{"compound": "N vacancy with added O near the Si2N2O/Si(001) interface", "system": "distance from interface 1 into the Si: 0.2 Å", "method": "r2SCAN", "remark": "one site in one model; the defect moves or rebonds away from this site; not checked against measurements", "binding energy (positive if bound) relative to a free O atom (charge +1 before and after) [eV]": 8.07, "binding energy (positive if bound) relative to a free O atom (Fermi level at the VBM of Si) [eV]": 8.07}
{"compound": "N vacancy with added O near the Si3N4/Si(001) interface", "system": "in the amorphous Si3N4, 2.1 Å away from interface 1", "method": "r2SCAN", "remark": "one site in one model; a lower state of another sort isn't counted; not checked against measurements", "binding energy (positive if bound) relative to a free O atom (charge +1 before and after) [eV]": 8.74, "binding energy (positive if bound) relative to a free O atom (Fermi level at the VBM of Si) [eV]": 8.74}